a 5-layer stack of WS2 in AbA BcB AbA CaC AbA stacking, sites lettered from the bottom, anions in capitals by r²SCAN+rVV10 (remark: not checked against measurements) => areal binding energy per interlayer interface 22.31 meV/Å^2
Ge + Tc system (two neutral atoms in free space), lowest electronic state found, positive if the Tc end is positive by scalar-relativistic r²SCAN => μ(R = 0.3 Å) -3.08 D, μ(R = 0.35 Å) -0.64 D, μ(R = 0.4 Å) -0.41 D, μ(R = 0.45 Å) -0.14 D, μ(R = 0.5 Å) 0.11 D, μ(R = 0.6 Å) 0.00 D
4H-SiC in P63mc, hexagonal, K interstitial by r2SCAN => Bader charge on K for defect charge state q = +1 0.34 e
clean Cu(100), ordered monolayer of the phosphonic acid C10H6F17O3P (R-PO(OH)2 → RPO3H* + ½ H2, R = 1H,1H,2H,2H-perfluorodecyl), 2.63 molecules per nm², 1 per cell by rev-vdW-DF2 (remark: this kind of calculation missed its lab check; such tilts were far too large) => angle between the chain axis and the surface normal 52 °
breakup of the free Al(NH3)⁺ cation into a neutral Al atom and the fragment ion NH3⁺ by ωB97M-V//ωB97X-D3(BJ) (remark: not checked against measurements) => 0 K dissociation energy 5.86 eV
bare GaN(10-10), Cl atom (in C2H6ClSi; bonded to Si, and to Ga of the surface) of reacted SiMe3Cl (split into C2H6ClSi (on Ga and N) and CH3 (on Ga)), coverage 1.01 per nm² by r²SCAN ΔSCF on r²SCAN+rVV10 geometries (remark: not checked against measurements; other products may be lower) => Cl 2p3/2 core-level shift vs. Si-bonded Cl in gaseous Me3SiCl -0.06 eV, initial-state part of the Cl 2p3/2 shift (relative to Cl bonded to Si in gaseous SiMe3Cl) 1.70 eV, final-state (screening) part of the Cl 2p3/2 shift (relative to Cl bonded to Si in gaseous SiMe3Cl) -1.76 eV
BN in F-43m, cubic, W-for-B substitution, charge +1, 2 unpaired electrons, no free-carrier scattering, 1e20 defects/cm³ by PBEsol (partly with r²SCAN force constants) + T-matrix and Boltzmann transport (remark: the same calculation in r2SCAN missed its lab check on dopants that give free carriers; leaves out scattering by the defect's spin or reorientation; from a small supercell, whose images affect the defect strongly) => LTC at 300 K with the defect modelled solely by its mass difference ΔM 323 W/m·K
the gas-phase dissociation SiMe3Et → SiMe2Et + CH3 by PBE0-D3(BJ)//ωB97X-D3(BJ) (remark: not checked against measurements) => BDE(0 K) 3.78 eV
stack of monoclinic ZrO2(010) between TiN(001) electrodes, interface 2 by PBEsol (remark: one small model of the interface; the same calculation in HSE06 failed its lab check) => metal/oxide electron barrier height 0.28 eV
near-interface dangling-bond defect on a Si atom bonded to three other Si atoms, in ZrO2/SiO2 on (001) silicon, 0.7 Å into the Si from interface 4, the lower (001) face of Si against SiO2, Fermi level at the VBM of Si, against H2 molecules by r2SCAN (remark: one site in one model; not checked against measurements) => defect formation energy from the H-passivated site, charge state 0 0.98 eV, defect formation energy from the H-passivated site, charge state -1 1.52 eV
Si(111) with one H bonded to every outermost Si atom, etch step (*Si)GeH2F → *SiH + GeHF(g) (GeHF leaving), 1.15 nm² cell by r²SCAN+rVV10 (remark: other bonds change too) => product-state length of the new Si-H bond 1.50 Å
La substituting for Hf in a Ti3AlC(001)/monoclinic HfO2(001)/Ti3AlC(001) stack, 5.3 Å from the electrode's outer plane at interface 1, in the monoclinic HfO2, at a site bonded to 7 O, 7.5×10¹³ per cm² by r2SCAN (remark: one site in one model; not checked against measurements) => ΔE_f at the electrode Fermi energy (reference states: dhcp-La, hcp-Hf) 0.14 eV
the aqueous cleavage of the Si-O bond of SiH2(OH)-OSiH3 (a cluster model of hydrogen silsesquioxane) by HF, 3 further explicit waters, etchant at 1 mol/L, associative path by ωB97M-V/C-PCM//B3LYP-D4 (remark: this method missed its lab check) => overall free-energy barrier ΔG‡ (25 °C, largest climb from the reactants or any earlier minimum) 58.9 kJ mol⁻¹, log10 of the per-bond transition state theory rate in s⁻¹ at 25 °C in 1 M etchant 2.5
the gas-phase dissociation MgCl(NHMe)⁻ → MgCl⁻ + NHMe by ωB97M-V//ωB97X-D3(BJ) (remark: not checked against measurements) => 0 K dissociation energy 2.12 eV
alpha-Al2O3 in R-3c, C on Al's site, in its lowest form at each charge by r2SCAN (remark: not checked against measurements) => relaxation volume ΔV_rel of the 0 charge state -0.2 Å3
gas-phase dissociative electron attachment e⁻ + PHMe → PMe⁻ + H by PBE0-D3(BJ)//ωB97X-D3(BJ) (remark: not checked against measurements) => thermochemical reaction threshold ΔE(0 K) 2.57 eV